Computed values

SrSbF₅ in #14 by r2SCAN meta-GGA → nearest-neighbour Sb–F distance 1.96 angstrom, nearest-neighbour Sr–F distance 2.40 angstrom